| crystal | space group | method | remark | result |
|---|---|---|---|---|
| P4/nmm WO3(001) on Fddd BaAu2P4(001) | - | r²SCAN+rVV10 | - | shortest distance across the interface 1.59 angstrom |
| amorphous Sc0.6Si0.4O1.7 on a 4H-SiC substrate | - | r2SCAN | a learned potential made the glass | density of the dielectric 2.99 g/cm3; high-frequency dielectric constant of the insulator 3.14 |
| Na7Al3O8 | P-1 | r2SCAN | - | rigidity modulus 39 GPa; Young's modulus E 99 GPa |
| LaOBr(001)–Ni(111) interface | - | r²SCAN+rVV10 | this method failed a lab check: a work of adhesion's change between two substrates | work of interfacial separation per unit area 0.540 J/m²; adhesion energy Wad (capped at twice the metal's surface energy) 0.540 J/m²; wetting angle θ 141 degrees |
| Gd2Ti2O7(100) covered by CaMoO4(001) | - | r²SCAN+rVV10 | - | interface separation energy 1.26 J/m²; shortest distance across the interface 2.19 angstrom; interfacial dipole energy 0.0462 eV |
| RbH(110) covered by PtTe(0001) | - | r²SCAN+rVV10 | this method failed a lab check: work of separation | interface separation energy 0.290 J/m² |
| PbSe(110) covered by cubic CdSe(110) | - | r²SCAN+rVV10 | - | interface separation energy 0.792 J/m²; shortest distance across the interface 2.68 angstrom; interfacial dipole energy 0.473 eV |
| Fm-3m Ar(110) on Pbcn CaNb2O6(010) | - | r²SCAN+rVV10 | - | interface separation energy 0.110 J/m²; shortest distance across the interface 3.17 angstrom; interfacial dipole energy -0.269 eV |